Calculated properties

crystal; symmetry; case; functional; remark; result
HfTa2N; P4/nmm; -; r²SCAN; -; volume 15 Å³ per atom
Sn; Cmce; -; PBEsol; -; "density of states within about 0.4 eV of the Fermi level 0.548 states/eV per atom; highest zone-centre vibration of the computed cell 118.4 cm⁻¹"
lutetium sulfide (Lu2S3); R-3; -; r²SCAN; -; volume 25 Å³ per atom
TiIrCu; Cmcm; -; r2SCAN+D3(BJ)-ATM; -; calculated band gap 0.0 eV
HfPdCuIn; F-43m; +4.5% biaxial strain in the (110) plane, other dimensions held; r²SCAN; -; lowest optical phonon at the zone centre (negative if imaginary) 66.60 cm⁻¹
CaMg2NBi; P4/mmm; -; LDA; -; formation energy -0.9 eV per atom
Ti3NbC2N2; P4mm; -; r²SCAN; -; formation energy -1.4 eV per atom
Zr3Zn; Pm-3m; -; r²SCAN; doubtful; mean Fermi velocity 2.707 10⁵ m/s
SrMgZrPt2; I-4m2; on the lattice of SrMgTiPt2; r²SCAN; -; "resistivity from phonons at 300 K (in the basal plane) 52.71 μΩ cm; resistivity from phonons at 300 K (along c) 56.27 μΩ cm; electron-phonon coupling constant λ 0.484; electrons' mean free path at 300 K 3.619 nm"
Ba2Al2Se5; P-3m1; -; SevenNet-l3i5+D3(BJ) (machine-learned potential); -; volume 30 Å³ per atom
Pt2Cd; P-3m1; -; LDA; -; volume 16 Å³ per atom
MnFeIrSn; Pmmm; -; MACE-MPA-0 (machine-learned potential); -; lowest optical phonon at the zone centre (negative if imaginary) 91.92 cm⁻¹